Calculated properties

Formula, Symmetry, System, Method, Remark, Result
"Cu (111), bare", -, "reaction HfCpCl3 → Hf(C5H5)Cl2* + Cl* (HfCpCl3 = trichloro(cyclopentadienyl)hafnium) at a full inhibitor layer of aniline (bound by aniline → C6H6N* + ½ H2; 5.4 per nm²), less one molecule per cell,, A = 1.48 nm², P = 10 Pa", transition-state theory on r²SCAN+rVV10, "not checked against measurements; the product can fall back, so it assumes a further step that takes 1 s; with estimated vibrations", "base-10 logarithm of the per-site net rate in s⁻¹ at 150 °C, assuming no competing reactions -20.0; base-10 logarithm of the per-site net rate in s⁻¹ at 250 °C, assuming no competing reactions -16.5; base-10 logarithm of the per-site net rate in s⁻¹ at 350 °C, assuming no competing reactions -15.0"
O-site N dopant in low-density a-InGaZnO₄ (5.53 g/cc), -, "parent site O, CN = 4: Ga (1.87 Å), In (2.11, 2.24, 2.42 Å)", r2SCAN, "a learned potential made the glass; not checked against measurements, and a related check on crystals missed; a single hole may be bound too weakly; one site in one model; includes a lasting rearrangement of the glass", effective electron–electron correlation energy U -0.57 eV
BF₂* → BF* + F* on Ir(111), -, -, r²SCAN+rVV10//rev-vdW-DF2, the same calculation in rev-vdW-DF2 missed its lab check, energy barrier for the surface reaction from the adsorbed initial state 0.92 eV
"monoclinic Hf₀.₅Zr₀.₅O₂, space group P21/c, with Si substituted on 6.25% of the cation sublattice", -, "in-plane lattice fixed to the polar phase's (001) plane at -3% biaxial strain, most stable orientation of this phase, one Hf₁₅Zr₁₅Si₂O₆₄ special quasirandom structure", r2SCAN, not checked against measurements; the monoclinic phase is strongly distorted, "orientationally averaged static dielectric constant, clamped cell 21.2; ε_⊥ at constant strain (long axis ∥ film normal, twofold axis in the film plane) 18.3; ε_∞ (mean) 4.63; smallest principal static relative permittivity, strain-clamped 16.4; intermediate principal static dielectric constant at constant strain 19.8; largest eigenvalue of the static dielectric tensor at fixed strain 27.4"
the Σ43 (335)[1-10] symmetric tilt grain boundary in rock-salt HfN, -, -, r2SCAN, not checked against measurements, work of separation relative to the crystal's relaxed free surfaces 3.09 J m⁻²; work of separation of the perfect crystal along the grain boundary planes 4.93 J m⁻²
amorphous As2Se3, -, "reaction As-As + H2O → As-OH + H-As of one molecule with one As-As bond, mean over 3 typical bonds", r²SCAN+rVV10, this method missed its lab check on reaction energies; a learned potential made the glass; many such bonds gave no path; at some sites the attacked bond doesn't fully break, "ΔE_rxn (vs. free molecule + empty glass, negative = favourable) 0.90 eV"
CNC on Ni(111), -, -, rev-vdW-DF2, -, adsorbate net charge from Bader charge analysis -0.84 e; ΔΦ (after minus before adsorption) at one adsorbate per 0.85 nm² 0.17 eV; highest harmonic wavenumber of the adsorbate 1147 1/cm
α-tellurium dioxide, #92, "chromium dopant on a tellurium site (CrTe), chemical potentials referenced to the elemental phases", HSE06, a hybrid suits this metal reservoir poorly; not checked against measurements, formation energy (E_F = E_g/2) -2.28 eV; q minimizing the formation energy E_f(q) at E_F = E_g/2 above the VBM -1 e; formation energy in the +2 charge state with the Fermi level at the valence band maximum -3.06 eV; formation energy in the +1 charge state with the Fermi level at the valence band maximum -2.44 eV; formation energy in the 0 charge state with the Fermi level at the valence band maximum -1.48 eV; formation energy in the -1 charge state with the Fermi level at the valence band maximum -0.18 eV
the hcp Ru(0001) / 45.6 O atoms per nm² / hcp Ru(0001) junction, -, "listed from the bottom up, close-packed rows parallel", r2SCAN, an idealized interface; a lower structure may exist, mean Bader net charge q of the O atoms in the interfacial layer -0.94 e; shortest O–Ru interatomic distance 1.91 Å
elementary step H₂(ads) + O(ads) → OH(ads) + H(ads) on W(110), -, -, harmonic transition-state theory on RPBE//rev-vdW-DF2, -, "lg(k_f/s⁻¹) at 200 °C, site-normalised, unit coverages 1.7; lg(k_f/s⁻¹) at 300 °C, site-normalised, unit coverages 3.6; lg(k_f/s⁻¹) at 400 °C, site-normalised, unit coverages 4.9; common logarithm of the rate constant of the back reaction in s⁻¹ per site, at 300 °C and unit coverages 7.3"
"InMe3 adsorbed on Si0.5Ge0.5(100)-(2×1), with one Cl on each dimer atom", -, "molecular adsorption, coverage 0.82 nm⁻²", ωB97M-V//r²SCAN+rVV10, "not checked against measurements; partly dissociated, with a bond stretched by over 18%; one random arrangement of the alloy; at best metastable, as a reacted form is lower in r2SCAN+rVV10; a bond of the surface opens", adsorption energy (negative if bound) -0.55 eV
Mo(NH₃)Br* decomposition to Mo(NH₃)* + Br* over Mo/N-terminated β-Mo₂N(001), -, -, optB88-vdW//rev-vdW-DF2, the same calculation in rev-vdW-DF2 missed its lab check, energy barrier for the surface reaction from the adsorbed initial state 0.13 eV
third transition state in the aqueous oxidation of the Ge-Si bond of Ge(SiH3)F2-SiH3 (a cluster model of SiGe) by peracetic acid, -, "3 further explicit waters, etchant at 1 mol/L, multistep oxidation; at this point: Ge-O forms, O-O breaks and H transfer", B3LYP-D4/C-PCM, -, internuclear distance of the scissile Ge–Si bond to the leaving group 3.111 Å; abs(ν_imag) 179 1/cm; forming Ge–O bond distance 2.884 Å; angle between the forming bond and the leaving-group bond 33 deg
reaction SiH2Cl2* → SiHCl2* + H* on Si-terminated CoSi2(111) precovered with 5.4 SiCl per nm², -, 1.12 nm² surface supercell, harmonic transition-state theory on RPBE//rev-vdW-DF2, "the reactant is unbound in this method, so this means little", log10 k_fwd (s⁻¹) at 200 °C 1.8; log10 k_fwd (s⁻¹) at 300 °C 3.6; log10 k_fwd (s⁻¹) at 400 °C 4.8
F-loss channel forming MoH₂F₂⁻ in DEA to gaseous MoH₂F₃, -, -, CCSD(T)//ωB97X-D3(BJ), not checked against measurements; a ground state's spin is unsure, thermochemical threshold at 0 K 2.93 eV
the 180° domain wall on (10-10) in wurtzite Al0.250Ga0.750N, -, "the zigzag inversion boundary IDB*, one random arrangement of 216 sites", r²SCAN+rVV10, -, "⟨d(Ga)⟩ in the domain interior 1.943 Å; ⟨d(Al)⟩ in the domain interior 1.893 Å; avg. Ga bond length, DW region 1.937 Å; avg. Al bond length, DW region 1.887 Å"